Simulation summary

PBE0-D3(BJ) gives the gas-phase reaction MoCl4(OH) → MoCl4 + OH (remark: not checked against measurements) a bond dissociation enthalpy at 298 K of 237.2 kJ/mol and a reaction entropy at 298 K and 1 bar of 142 J/(mol K). HSE06 predicts that a nitrogen-for-oxygen substitution (N_O) in rutile SnO2 (P4_2/mnm) (charge +3, spin 1, about C1 symmetry, nucleus: O with 1 N at 1.27 Å and 2 Sn at 2.30 to 2.31 Å, 1.27 Å from the atom with the most spin) (remark: this charge is never the stable one) has a net p spin on the atom (in its PAW sphere) of 0.349 electrons. HSE06 gives Ga7Co2Mg3 (C2/c) (geometry optimized at the r²SCAN level, axis convention a < c < b) a product ρλ of resistivity and mean free path (constant mean free path, from the conductivity's mean over directions) of 20.7 ×10⁻¹⁶ Ω m². ωB97M(2)//PBE0-D3(BJ) predicts that the gas-phase reaction [InI]2 → 2 InI has a dissociation enthalpy at 298 K of 79.8 kJ/mol. scalar-relativistic r2SCAN predicts that an isolated pair of neutral Ti and Lu atoms (lowest electronic state found, classical scattering by the repulsive part of the potential, Ti striking Lu at rest, by laboratory energy) (remark: not checked against measurements) has a nuclear stopping cross section (at 127 eV) of 171 eV Å², a nuclear stopping cross section (at 382 eV) of 328 eV Å², a nuclear stopping cross section (at 1274 eV) of 618 eV Å² and a nuclear stopping cross section (at 3821 eV) of 991 eV Å². ωB97M-V/C-PCM//B3LYP-D4 predicts that Si–O bond cleavage in SiF3-OSi(OSiH3)3 (a cluster model of SiO2) by HF2⁻ in aqueous solution (associative attack at 1 molar etchant, with 3 more water molecules included explicitly) (remark: this method missed its lab check; in ωB97M-V/SMD it lies below a neighboring minimum, so is no barrier from that side) has a Gibbs energy of the third transition state relative to the separated reactants (H transfer, 25 °C) of -38.2 kJ/mol. harmonic transition-state theory on RPBE//rev-vdW-DF2 predicts that the reaction CO* → C* + O* on Mo/N-terminated β-Mo2N(001) has a log10 of the forward rate constant in s⁻¹ (200 °C) of 1.4, a log10 of the forward rate constant in s⁻¹ (300 °C) of 3.3, a log10 of the forward rate constant in s⁻¹ (400 °C) of 4.7, a log10 of the backward rate constant in s⁻¹ (300 °C, per site at unit coverages) of -3.6 and a log10 of the reaction probability per collision from the gas (300 °C) of -1.2. rev-vdW-DF2 gives the reaction CH3CHCH2* → CH2CHCH2* + H* on Rh(111) precovered with 9.9 CO per nm² (1.01 nm² cell) (remark: not checked against measurements) a reaction energy (each species adsorbed separately) of -0.20 eV. ωB97M-V//r2SCAN+rVV10 predicts that CF4 on F-terminated monoclinic ZrO2(-111), 18.0 F per nm² (molecular adsorption, coverage 0.75 nm⁻²) (remark: not checked against measurements; the surface is metastable, as it has a lower form) has an adsorption energy (negative if bound) of -0.29 eV. B2GP-PLYP-D3(BJ)//ωB97X-D3(BJ) predicts that dissociative electron capture by gaseous SiH2I2 to give SiHI2 + H⁻ (remark: not checked against measurements) has a thermochemical threshold energy at 0 K of 3.06 eV. RPBE//rev-vdW-DF2 predicts that the reaction COH* → CO* + H* on Si-terminated tetragonal WSi2(112) has an activation barrier from the adsorbed reactant of 0.72 eV. r2SCAN-D4//ωB97X-D3(BJ) predicts that the gas-phase dissociation CoBr(CO) → Co(CO) + Br (remark: not checked against measurements) has a bond dissociation energy at 0 K of 4.13 eV.